First-principles data

(010) Tl$_{2}$ZrSe$_{3}$ surface [P2$_{1}$/m], 8.0 Å thick | HSE03 | calculated smallest direct gap 2.478 eV
Hf2Ge [I4/mcm], Nb substituting for Hf, 1 in 16 | PBEsol | energy of substitution 0.31 eV